First-principles data

Calculations on hexagonal HfB₂ with RPA@r2SCAN yield a formation energy of -1.03 eV/atom. Measurements on it find a formation enthalpy of -80 kcal/mol (298 K).
Calculations on monoclinic Pd₅Ge (palladium germanide) (C2/m, no. 12) with MACE-MPA-0 (machine-learned potential) yield a formation energy of -0.29 eV/atom.
With HSE06, we obtain for tetragonal intermetallic WAg (P4/nmm, no. 129) a formation energy of 0.53 eV/atom.
Calculations on monoclinic CaMgScWO₆ (Cm, no. 8) with MS-B86bl yield a formation energy of -2.56 eV/atom.
With r2SCAN, we obtain for Ta3B2 (P4/mbm) a formation energy of -0.74 eV/atom.
Calculations on orthorhombic KInS (potassium indium sulfide) (Cmcm, no. 63) with r2SCAN+SOC (remark: doubtful: it includes the strain energy of another functional's geometry) yield a formation energy of -0.97 eV/atom.
Calculations on orthorhombic NaGaH₄ (sodium gallium hydride) (Cmcm, no. 63) with RPA@r2SCAN yield a formation energy of -0.16 eV/atom.
Calculations on monoclinic Rb₂NaGaI₄ (rubidium sodium gallium iodide) (P2/m, no. 10) with PBEsol yield a formation energy of -1.27 eV/atom.
Calculations on orthorhombic ordered GaP₀.₆Sb₀.₄ (Imm2, no. 44) with PET-OMAD-S (machine-learned potential) yield a formation energy of -0.25 eV/atom.
Calculations on BeZnGe2Bi4 (I-4) with PET-OMat-S (machine-learned potential) yield a formation energy of 0.21 eV/atom.
With MS2, we obtain for monoclinic ordered AgAlS₀.₅Te₀.₅Se (C2, no. 5) (remark: doubtful: it includes the strain energy of another functional's geometry) a formation energy of -0.59 eV/atom.
Calculations on Ca4BiTeSBr (I-4m2) with rev-vdW-DF2 yield a formation energy of -1.68 eV/atom.
Calculations on orthorhombic SrCuBiS₃ (strontium copper bismuth sulfide) (Cmcm, no. 63) with PBEsol yield a formation energy of -0.96 eV/atom.
With PET-OMat-S (machine-learned potential), we obtain for tetragonal MgGa₂Te₄ (magnesium gallium telluride) (P-42m, no. 111) a formation energy of -0.48 eV/atom.
Calculations on monoclinic CuAgGa₂O₄ (copper silver gallium oxide) (P2/m, no. 10) with PBEsol yield a formation energy of -1.35 eV/atom.
Calculations on CdHgZn3Se5 (R3m) with PBEsol yield a formation energy of -0.53 eV/atom.
Calculations on orthorhombic Ba₂CuAgGe₆ (barium copper silver germanide) (Amm2, no. 38) with MACE-MPA-0 (machine-learned potential) yield a formation energy of -0.33 eV/atom.
Calculations on orthorhombic intermetallic Ta₃VNb₂Ru₂ (Fmmm, no. 69) with PBEsol yield a formation energy of -0.23 eV/atom.
Calculations on monoclinic Rb₂SnHg₂Te₄ (rubidium tin mercury telluride) (C2/m, no. 12) with HSE06 yield a formation energy of -0.60 eV/atom.
With MS0, we obtain for tetragonal intermetallic AuAgSn (P4/nmm, no. 129) a formation energy of -0.17 eV/atom.
With r2SCAN, we obtain for tetragonal intermetallic Zr₄NiCo (I422, no. 97) a formation energy of -0.24 eV/atom.
With r2SCAN, we obtain for orthorhombic CsMg₃ZnPAs₂ (Pmm2, no. 25) a formation energy of -0.73 eV/atom.
With r2SCAN, we obtain for trigonal Ga₅AlAs₄Sb₂ (P3m1, no. 156) a formation energy of -0.36 eV/atom.
Calculations on HfNbMo3 (R3m) with rev-vdW-DF2 (remark: doubtful: it includes the strain energy of another functional's geometry) yield a formation energy of -0.14 eV/atom.
With r2SCAN, we obtain for orthorhombic ordered Na₁.₅Li₁.₅H₂At (C222, no. 21) a formation energy of -0.67 eV/atom.
Calculations on orthorhombic intermetallic La₂Cu (Pnnm, no. 58) with PBEsol yield a formation energy of 0.14 eV/atom.
With r2SCAN+rVV10, we obtain for rhombohedral Al₆Si₅ (aluminum silicide) (R-3c, no. 167) a formation energy of 0.14 eV/atom.
Calculations on HgIn4P4Se (R3m) with r2SCAN yield a formation energy of -0.36 eV/atom.
Calculations on hexagonal intermetallic ZrCu₂Ga (P6₃/mmc, no. 194) with MACE-MPA-0 (machine-learned potential) yield a formation energy of -0.34 eV/atom.
Calculations on cubic intermetallic MgTiPtPd (F-43m, no. 216) with WC yield a formation energy of -0.75 eV/atom.
Calculations on monoclinic intermetallic Zr₃Pt₆Fe₂Co (C2/m, no. 12) with LDA (remark: doubtful: it includes the strain energy of another functional's geometry) yield a formation energy of -0.77 eV/atom.
Calculations on monoclinic SnPb₃S₃Se (Cm, no. 8) with AM05 yield a formation energy of -0.48 eV/atom.